Relaxed structures from a DFT study of the etch step (*Ge)2(*GeBr)GeBr + HCl(g) → (*Ge)2GeBrCl + *GeHBr (HCl breaking the Ge-Ge dimer bond) on Ge(100)-(2×1), with one Br on each dimer atom

They can include metastable forms, forms that only their symmetry keeps from distorting, and reference structures, such as a clean host or a free molecule. Many lattices were held, and may come from another functional. Learned potentials proposed many of the starting structures, and made any amorphous part.

A slab (8 Br, 1 Cl, 56 Ge and 17 H atoms), relaxed in r2SCAN+rVV10 with the first 32 atoms held:
82
Lattice="11.3135 0 0 0 11.3135 0 0 0 27.5" pbc="T T F"
H 3.677 0.849 6.007
H 9.331 0.846 6
H 4.808 1.98 6.007
H 10.467 1.982 6
H 0.846 3.674 6
H 6.505 3.677 6.007
H 1.982 4.811 6
H 7.637 4.808 6.007
H 3.674 6.503 6
H 9.334 6.505 6.007
H 4.811 7.639 6
H 10.465 7.637 6.007
H 0.849 9.334 6.007
H 6.503 9.331 6
H 1.98 10.465 6.007
H 7.639 10.467 6
Ge 2.828 0 6.937
Ge 8.485 0 6.937
Ge 0 2.828 6.937
Ge 5.657 2.828 6.937
Ge 2.828 5.657 6.937
Ge 8.485 5.657 6.937
Ge 0 8.485 6.937
Ge 5.657 8.485 6.937
Ge 1.414 1.414 8.352
Ge 7.071 1.414 8.352
Ge 4.243 4.243 8.352
Ge 9.899 4.243 8.352
Ge 1.414 7.071 8.352
Ge 7.071 7.071 8.352
Ge 4.243 9.899 8.352
Ge 9.899 9.899 8.352
Ge 11.293 0.021 9.762
Ge 2.812 2.846 9.764
Ge 8.504 2.809 9.764
Ge 0.021 5.637 9.764
Ge 5.639 5.674 9.761
Ge 2.847 8.467 9.763
Ge 8.468 8.502 9.764
Ge 5.677 11.294 9.764
Ge 4.246 1.416 11.108
Ge 7.071 4.243 11.105
Ge 9.899 7.069 11.106
Ge 1.414 9.901 11.103
Ge 4.246 7.07 11.25
Ge 9.9 1.416 11.254
Ge 1.416 4.24 11.252
Ge 7.074 9.9 11.253
Ge 2.83 0 12.483
Ge 5.66 2.831 12.49
Ge 8.484 5.656 12.487
Ge 0.002 8.485 12.482
Ge 8.486 0.002 12.713
Ge 0 2.83 12.713
Ge 2.832 5.654 12.708
Ge 5.662 8.484 12.708
Ge 1.476 1.351 14.029
Ge 7.012 1.477 14.039
Ge 4.306 4.182 14.036
Ge 9.841 4.308 14.035
Ge 7.134 7.008 14.034
Ge 1.357 7.132 14.025
Ge 9.963 9.838 14.028
Ge 4.187 9.961 14.026
Ge 5.134 0.522 15.292
Ge 3.348 2.306 15.287
Ge 7.963 3.359 15.29
Ge 6.177 5.139 15.3
Ge 10.795 6.186 15.287
Ge 9.007 7.968 15.288
Ge 2.314 9.004 15.28
Ge 0.526 10.788 15.287
Br 2.875 8.445 17.444
Br 11.308 0.005 17.466
Br 8.513 2.8 17.472
Br 2.796 2.866 17.453
Br 5.686 5.65 17.489
Br -0.001 5.662 17.471
Br 8.462 8.49 17.461
Br 5.672 11.305 17.469
H 8.553 4.891 19.155
Cl 8.522 5.594 20.23

A slab (8 Br, 1 Cl, 56 Ge and 17 H atoms), relaxed in r2SCAN+rVV10 with the first 32 atoms held:
82
Lattice="11.3135 0 0 0 11.3135 0 0 0 27.5" pbc="T T F"
H 3.677 0.849 6.007
H 9.331 0.846 6
H 4.808 1.98 6.007
H 10.467 1.982 6
H 0.846 3.674 6
H 6.505 3.677 6.007
H 1.982 4.811 6
H 7.637 4.808 6.007
H 3.674 6.503 6
H 9.334 6.505 6.007
H 4.811 7.639 6
H 10.465 7.637 6.007
H 0.849 9.334 6.007
H 6.503 9.331 6
H 1.98 10.465 6.007
H 7.639 10.467 6
Ge 2.828 0 6.937
Ge 8.485 0 6.937
Ge 0 2.828 6.937
Ge 5.657 2.828 6.937
Ge 2.828 5.657 6.937
Ge 8.485 5.657 6.937
Ge 0 8.485 6.937
Ge 5.657 8.485 6.937
Ge 1.414 1.414 8.352
Ge 7.071 1.414 8.352
Ge 4.243 4.243 8.352
Ge 9.899 4.243 8.352
Ge 1.414 7.071 8.352
Ge 7.071 7.071 8.352
Ge 4.243 9.899 8.352
Ge 9.899 9.899 8.352
Ge 11.294 0.02 9.759
Ge 8.505 2.81 9.761
Ge 2.824 2.852 9.764
Ge 0.014 5.647 9.76
Ge 5.634 5.679 9.774
Ge 2.849 8.464 9.769
Ge 8.462 8.486 9.764
Ge 5.668 11.3 9.756
Ge 4.264 1.431 11.12
Ge 7.074 4.24 11.11
Ge 9.879 7.048 11.128
Ge 1.412 9.9 11.102
Ge 9.899 1.417 11.244
Ge 1.45 4.287 11.226
Ge 7.03 9.865 11.218
Ge 4.24 7.072 11.276
Ge 2.845 0.001 12.471
Ge 5.696 2.833 12.524
Ge 8.47 5.619 12.534
Ge 11.312 8.47 12.474
Ge 0.048 2.867 12.633
Ge 8.454 11.26 12.626
Ge 2.833 5.679 12.762
Ge 5.632 8.49 12.751
Ge 1.494 1.409 13.948
Ge 7.017 1.359 13.991
Ge 9.939 4.294 14.008
Ge 9.914 9.83 13.955
Ge 4.32 4.165 14.063
Ge 7.145 7.022 14.06
Ge 1.349 7.189 14.085
Ge 4.121 9.961 14.084
Ge 0.399 10.933 15.146
Ge 8.266 3.024 15.222
H 7.157 4.118 15.177
Ge 5.12 0.507 15.305
Ge 3.345 2.302 15.298
Ge 10.797 6.192 15.31
Ge 9.017 7.984 15.3
Ge 2.135 9.17 15.335
Ge 5.73 5.608 15.485
Br 4.12 7.066 16.324
Br 11.12 0.337 17.243
Br 8.573 2.575 17.443
Br 2.852 2.918 17.463
Cl 6.445 5.129 17.472
Br 11.3 5.617 17.483
Br 8.47 8.57 17.459
Br 5.625 11.262 17.481
Br 2.15 9.076 17.671

A slab (8 Br, 1 Cl, 56 Ge and 17 H atoms), relaxed in r2SCAN+rVV10 with the first 32 atoms held:
82
Lattice="11.3135 0 0 0 11.3135 0 0 0 27.5" pbc="T T F"
H 3.677 0.849 6.007
H 9.331 0.846 6
H 4.808 1.98 6.007
H 10.467 1.982 6
H 0.846 3.674 6
H 6.505 3.677 6.007
H 1.982 4.811 6
H 7.637 4.808 6.007
H 3.674 6.503 6
H 9.334 6.505 6.007
H 4.811 7.639 6
H 10.465 7.637 6.007
H 0.849 9.334 6.007
H 6.503 9.331 6
H 1.98 10.465 6.007
H 7.639 10.467 6
Ge 2.828 0 6.937
Ge 8.485 0 6.937
Ge 0 2.828 6.937
Ge 5.657 2.828 6.937
Ge 2.828 5.657 6.937
Ge 8.485 5.657 6.937
Ge 0 8.485 6.937
Ge 5.657 8.485 6.937
Ge 1.414 1.414 8.352
Ge 7.071 1.414 8.352
Ge 4.243 4.243 8.352
Ge 9.899 4.243 8.352
Ge 1.414 7.071 8.352
Ge 7.071 7.071 8.352
Ge 4.243 9.899 8.352
Ge 9.899 9.899 8.352
Ge 11.293 0.021 9.762
Ge 2.81 2.847 9.765
Ge 8.504 2.809 9.764
Ge 0.021 5.636 9.761
Ge 5.637 5.677 9.762
Ge 2.847 8.467 9.764
Ge 8.467 8.504 9.764
Ge 5.677 11.294 9.762
Ge 4.244 1.414 11.105
Ge 7.07 4.243 11.103
Ge 9.902 7.069 11.103
Ge 1.414 9.901 11.103
Ge 9.899 1.415 11.253
Ge 1.414 4.243 11.253
Ge 4.243 7.072 11.252
Ge 7.071 9.9 11.253
Ge 2.829 0.001 12.482
Ge 5.659 2.829 12.485
Ge 8.486 5.656 12.48
Ge 0.002 8.485 12.48
Ge 8.486 0.001 12.713
Ge 0 2.828 12.711
Ge 2.829 5.659 12.711
Ge 5.657 8.487 12.712
Ge 1.478 1.353 14.029
Ge 7.01 1.476 14.034
Ge 4.304 4.182 14.029
Ge 9.839 4.306 14.027
Ge 7.136 7.011 14.026
Ge 1.354 7.135 14.028
Ge 9.966 9.839 14.026
Ge 4.182 9.965 14.03
Ge 5.132 0.527 15.292
Ge 3.346 2.312 15.288
Ge 7.963 3.355 15.282
Ge 6.18 5.137 15.283
Ge 10.791 6.182 15.285
Ge 9.008 7.968 15.281
Ge 2.31 9.008 15.286
Ge 0.525 10.792 15.288
Br 11.293 0.013 17.462
Br 8.496 2.839 17.469
Br 2.798 2.86 17.458
Br 5.669 5.658 17.471
Br 11.301 5.66 17.472
Br 2.854 8.458 17.456
Br 8.464 8.48 17.459
Br 5.67 11.308 17.468
H 8.215 5.327 19.046
Cl 8.425 5.678 20.263

A slab (8 Br, 1 Cl, 56 Ge and 17 H atoms), relaxed in r2SCAN+rVV10 with the first 32 atoms held:
82
Lattice="11.3135 0 0 0 11.3135 0 0 0 27.5" pbc="T T F"
H 3.677 0.849 6.007
H 9.331 0.846 6
H 4.808 1.98 6.007
H 10.467 1.982 6
H 0.846 3.674 6
H 6.505 3.677 6.007
H 1.982 4.811 6
H 7.637 4.808 6.007
H 3.674 6.503 6
H 9.334 6.505 6.007
H 4.811 7.639 6
H 10.465 7.637 6.007
H 0.849 9.334 6.007
H 6.503 9.331 6
H 1.98 10.465 6.007
H 7.639 10.467 6
Ge 2.828 0 6.937
Ge 8.485 0 6.937
Ge 0 2.828 6.937
Ge 5.657 2.828 6.937
Ge 2.828 5.657 6.937
Ge 8.485 5.657 6.937
Ge 0 8.485 6.937
Ge 5.657 8.485 6.937
Ge 1.414 1.414 8.352
Ge 7.071 1.414 8.352
Ge 4.243 4.243 8.352
Ge 9.899 4.243 8.352
Ge 1.414 7.071 8.352
Ge 7.071 7.071 8.352
Ge 4.243 9.899 8.352
Ge 9.899 9.899 8.352
Ge 11.295 0.019 9.763
Ge 8.506 2.808 9.764
Ge 2.808 2.85 9.766
Ge 0.02 5.636 9.763
Ge 5.636 5.678 9.763
Ge 2.848 8.465 9.765
Ge 8.467 8.504 9.763
Ge 5.678 11.292 9.762
Ge 4.246 1.415 11.101
Ge 7.073 4.244 11.101
Ge 9.899 7.071 11.101
Ge 1.412 9.896 11.103
Ge 9.903 1.415 11.254
Ge 1.414 4.246 11.254
Ge 4.246 7.075 11.256
Ge 7.073 9.898 11.253
Ge 2.83 0.001 12.477
Ge 5.658 2.831 12.478
Ge 8.485 5.658 12.481
Ge 11.311 8.486 12.482
Ge 8.486 0.001 12.711
Ge 0.001 2.83 12.713
Ge 2.829 5.661 12.712
Ge 5.659 8.488 12.715
Ge 1.477 1.35 14.026
Ge 7.013 1.481 14.024
Ge 4.311 4.187 14.026
Ge 9.838 4.309 14.027
Ge 7.137 7.013 14.029
Ge 1.348 7.134 14.029
Ge 9.963 9.84 14.03
Ge 4.178 9.963 14.027
Ge 5.129 0.533 15.271
Ge 3.348 2.315 15.276
Ge 7.966 3.355 15.28
Ge 6.185 5.139 15.283
Ge 10.788 6.182 15.288
Ge 9.007 7.969 15.29
Ge 2.305 9.007 15.284
Ge 0.523 10.794 15.29
Br 2.861 8.453 17.449
Br 11.301 0.019 17.467
Br 2.832 2.84 17.462
Br 8.492 2.802 17.451
Br 0.015 5.622 17.456
Br 5.655 5.647 17.461
Br 8.461 8.511 17.464
Br 5.659 11.302 17.462
H 5.559 2.216 19.075
Cl 5.645 2.797 20.217

A slab (8 Br, 1 Cl, 56 Ge and 17 H atoms), relaxed in r2SCAN+rVV10 with the first 32 atoms held:
82
Lattice="11.3135 0 0 0 11.3135 0 0 0 27.5" pbc="T T F"
H 3.677 0.848 6.007
H 9.331 0.846 6
H 4.808 1.98 6.007
H 10.467 1.982 6
H 0.846 3.674 6
H 6.505 3.677 6.007
H 1.982 4.811 6
H 7.637 4.808 6.007
H 3.674 6.503 6
H 9.334 6.505 6.007
H 4.811 7.639 6
H 10.465 7.637 6.007
H 0.848 9.334 6.007
H 6.503 9.331 6
H 1.98 10.465 6.007
H 7.639 10.467 6
Ge 2.828 0 6.937
Ge 8.485 0 6.937
Ge 0 2.828 6.937
Ge 5.657 2.828 6.937
Ge 2.828 5.657 6.937
Ge 8.485 5.657 6.937
Ge 0 8.485 6.937
Ge 5.657 8.485 6.937
Ge 1.414 1.414 8.352
Ge 7.071 1.414 8.352
Ge 4.243 4.243 8.352
Ge 9.899 4.243 8.352
Ge 1.414 7.071 8.352
Ge 7.071 7.071 8.352
Ge 4.243 9.899 8.352
Ge 9.899 9.899 8.352
Ge 11.295 0.018 9.761
Ge 8.505 2.811 9.765
Ge 2.819 2.854 9.765
Ge 0.009 5.651 9.762
Ge 5.635 5.678 9.776
Ge 2.85 8.463 9.77
Ge 8.463 8.486 9.765
Ge 5.664 11.305 9.753
Ge 4.254 1.426 11.119
Ge 7.073 4.24 11.117
Ge 9.876 7.05 11.138
Ge 1.412 9.899 11.106
Ge 9.902 1.416 11.246
Ge 1.447 4.29 11.23
Ge 7.031 9.873 11.21
Ge 4.239 7.071 11.276
Ge 5.693 2.822 12.518
Ge 8.464 5.623 12.548
Ge 0.003 8.469 12.482
Ge 2.839 11.312 12.479
Ge 0.046 2.868 12.64
Ge 8.461 11.253 12.627
Ge 5.632 8.503 12.737
Ge 2.837 5.675 12.768
Ge 7.014 1.349 13.981
Ge 1.495 1.412 13.961
Ge 9.93 4.291 14.019
Ge 9.926 9.833 13.966
Ge 4.336 4.158 14.066
Ge 7.135 7.05 14.06
Ge 1.351 7.186 14.094
Ge 4.121 9.958 14.085
Ge 8.247 3.018 15.216
H 7.132 4.102 15.166
Ge 0.41 10.933 15.169
Ge 5.125 0.5 15.305
Ge 3.356 2.3 15.307
Ge 10.796 6.187 15.318
Ge 9.022 7.988 15.309
Ge 2.147 9.165 15.351
Ge 5.727 5.634 15.483
Br 3.988 6.9 16.368
Br 11.135 0.349 17.264
Br 8.539 2.549 17.435
Cl 6.612 5.284 17.431
Br 2.886 2.899 17.481
Br 11.309 5.618 17.49
Br 8.532 8.601 17.472
Br 5.645 11.229 17.471
Br 2.192 9.105 17.686
